Simulation summary

According to r²SCAN, TmPtP [P$\bar{6}$m2] has an imaginary part of the interband dielectric function at 3 eV of 8.3 and an imaginary part of the interband dielectric function at 5 eV of 9.6. At the r²SCAN level, Ti$_2$MoIr [Fm$\bar{3}$m] shows an imaginary part of the interband dielectric function at 0.5 eV of 44, an imaginary part of the interband dielectric function at 0.75 eV of 54, an imaginary part of the interband dielectric function at 1 eV of 22, an imaginary part of the interband dielectric function at 1.25 eV of 16, an imaginary part of the interband dielectric function at 1.5 eV of 25 and an imaginary part of the interband dielectric function at 2 eV of 38. According to r²SCAN, Sc$_2$Zn$_3$In$_3$ [Pmmm] has an imaginary part of the interband dielectric function at 3 eV of 13 and an imaginary part of the interband dielectric function at 5 eV of 9.6. According to r²SCAN, La$_2$Pd$_6$SnB [R$\bar{3}$m] has an imaginary part of the interband dielectric function at 0.5 eV of 55, an imaginary part of the interband dielectric function at 0.75 eV of 28, an imaginary part of the interband dielectric function at 1 eV of 30, an imaginary part of the interband dielectric function at 1.25 eV of 25, an imaginary part of the interband dielectric function at 1.5 eV of 17 and an imaginary part of the interband dielectric function at 2 eV of 15.